Calculated properties

crystal & symmetry & case & theory & change in net spin moment caused by a single vacancy [μ_B] \\
\hline
α-BaZn2As2 & Pnma & neutral Zn vacancy & DFT (r2SCAN) & 0.00 \\
spinel cobalt(II) chromite & Fd-3m & neutral O vacancy (V_O) & r2SCAN+U & 0.00 \\
NaInTe2 & I4/mcm & neutral Te vacancy (V_Te) & r2SCAN+rVV10 & 0.00 \\
MgIn2O4 & P4122 & neutral O vacancy & DFT (r2SCAN) & 0.00 \\
Sc3Zr5N8 & R-3m & neutral N vacancy (V_N) & DFT (r2SCAN) & 0.00 \\
LaNiSb2 & P4/nmm & neutral La vacancy (V_La) & r2SCAN+rVV10 & 0.00 \\
Y2MnFeO6 & P21/c & neutral Mn vacancy (V_Mn) & r2SCAN+U & 3 \\
In4AsSe3 & I4/mmm & neutral In vacancy (V_In) & r2SCAN+rVV10 & 0.00 \\
MgMnAlO4 & Imma & neutral O vacancy (V_O) & DFT (r2SCAN) & 0.00 \\
FeCo4Ni7 & P-1 & neutral Ni vacancy (V_Ni) & DFT (r2SCAN) & -0.45 \\
PtSnS & P213 & neutral S vacancy (V_S) & r2SCAN+rVV10 & 0.00 \\
olivine magnesium orthogermanate & - & neutral O vacancy (V_O) & hybrid DFT (HSE06) & 0.00 \\